Calculations on the reaction O-Ni(acac)* + H2 → O-NiH* + Hacac (co-reactant's ligand exchange; following O-H* + Ni(acac)2 → O-Ni(acac)* + Hacac; the grafted Ni is bonded to one O and one OH of the surface) on α-cristobalite SiO2(101) with 4.9 single silanols per nm² (1.63 nm² cell) with transition-state theory on r2SCAN+rVV10 (remark: this method missed its lab check on barriers; the products lie above the transition state) yield a log10 of the rate of crossing the barrier in s⁻¹ (from the gas at 1 Torr, per free site, 100 °C) of -14.9, a log10 of the rate of crossing the barrier in s⁻¹ (from the gas at 1 Torr, per free site, 200 °C) of -11.0, a log10 of the rate of crossing the barrier in s⁻¹ (from the gas at 1 Torr, per free site, 300 °C) of -8.5 and a log10 of the rate of crossing the barrier in s⁻¹ (from the gas at 1 Torr, per free site, 400 °C) of -6.7.
Calculations on a Ga atom (bonded to 4 O; 3.02 Å from the defect) at an O vacancy holding two H (charge 0; as two H on metals; the missing O was bonded to 2 In and 2 Ga; nearest metals Ga at 1.8 Å, In at 2.3 Å, Ga at 2.5 Å, In at 2.6 Å and Ga at 3.5 Å) in amorphous ternary oxide containing indium and gallium in a mole ratio of 3 to 1 with r²SCAN (remark: such values missed their lab check; a learned potential made the glass) yield a quadrupole coupling C_Q of ⁷¹Ga of -12.7 MHz and a field-gradient asymmetry η of 0.28.
With RPBE//rev-vdW-DF2, we obtain for CH<sub>3</sub> adsorbed on a PtSi(011) slab (axes b < a < c), Si-terminated and precovered with 15.8 Si per nm² (1.58 nm² of surface per periodic cell) (remark: the same calculation in rev-vdW-DF2 missed its lab check on clean surfaces; the surface itself rearranges; the layer rearranges into a lower form than its reference; the search may have missed a lower arrangement of the layer) an adsorption energy (negative if bound) of -2.51 eV and a change in adsorption energy from the clean surface (positive if weaker) of 0.14 eV.
With PBEsol on HSE06 geometries, we obtain for Cd at the Ga position adjacent to In at the Ga position in wurtzite GaN in P6<sub>3</sub>mc (charge 0, spin 1/2, about Cs symmetry, nucleus: In with 4 N at 2.10 to 2.11 Å, part of the defect, 5.15 Å from the atom with the most spin) (remark: the isotropic part lacks core polarization) an isotropic ¹¹⁵In hyperfine coupling a of -53.4 MHz and an axial ¹¹⁵In hyperfine coupling b (A∥ = a + 2b) of 5.02 MHz.